According to HLE17, ordered Mg0.5Hg0.5S (space group R-3m, rhombohedral) (at 4 GPa) has a calculated minimum direct band gap of 2.212 eV.
According to DFT-HSE06, ZnSeF (space group C2) has a calculated minimum direct band gap of 2.975 eV.
According to r²SCANh, LiNbO3-type lithium metatantalate (at 5 GPa) has a calculated minimum direct band gap of 5.318 eV. As measured, LiTaO3 (R3c) at ambient pressure has a smallest direct gap of 4.9 eV (298 K).
According to DD-RSH-CAM, H3OI (space group R3m, rhombohedral) has a calculated minimum direct band gap of 6.621 eV.